Simulation summary

r2SCAN meta-GGA gives Sn₅Ni₃Cs [No. 166] a magnetic moment of 0.0 Bohr magnetons per atom.
r2SCAN meta-GGA predicts that alpha-cristobalite germanium dioxide has a magnetic moment of 0.0 Bohr magnetons per atom.
r2SCAN+U gives RuNiLiO₄ [No. 5] a magnetic moment of 0.0 Bohr magnetons per atom.
r2SCAN meta-GGA gives CsNaAu2 [I-42d] a magnetic moment of 0.0 Bohr magnetons per atom.
r2SCAN+rVV10 gives Rh₇Mn₅Sb₂ [No. 166] a magnetic moment of 1.7 Bohr magnetons per atom.
r2SCAN+rVV10 gives CuTeCl [No. 6] a magnetic moment of 0.0 Bohr magnetons per atom.
r2SCAN+U gives manganese metagermanate (MnGeO₃) [No. 15] a magnetic moment of 0.0 Bohr magnetons per atom.
r2SCAN meta-GGA gives AuCe₂N₂Br [No. 11] a magnetic moment of 0.0 Bohr magnetons per atom.
HSE06 hybrid DFT predicts that Ba3SnO4(O2) [Cmmm] has a magnetic moment of 0.0 Bohr magnetons per atom.
r2SCAN+rVV10 gives ReNbS₂Br₂ [No. 44] a magnetic moment of 0.0 Bohr magnetons per atom.
r2SCAN+rVV10 predicts that CaNi4As4 [P4/mmm] has a magnetic moment of 0.0 Bohr magnetons per atom.
r2SCAN+rVV10 predicts that cesium hexachlorocerate(IV) (Cs₂CeCl₆) [No. 164] has a magnetic moment of 0.0 Bohr magnetons per atom.